DFT results

When the point defect Te<sub>O</sub> in α-Al<sub>2</sub>O<sub>3</sub> (spin-polarized, total moment 0 μB at charge state +4 and 1 μB at charge state +3) is calculated with HSE06 (remark: it has rearranged away from the named sites; one charge is never the lowest (negative U); an unsure charge correction), the mass-weighted displacement ΔQ between the charge states (+4/+3) is 2.94 amu^½ Å and the largest displacement of an atom between the charge states (+4/+3) is 0.23 Å.

When interstitial H in 3C-SiC (F-43m) (net spin 1 μB at charge 0 and 0 μB at charge -1, in a metastable form at charge 0) is calculated with HSE06 (remark: one charge is never the lowest (negative U)), the mass-weighted displacement ΔQ between the charge states (0/-1) is 0.93 amu^½ Å and the largest displacement of an atom between the charge states (0/-1) is 0.08 Å.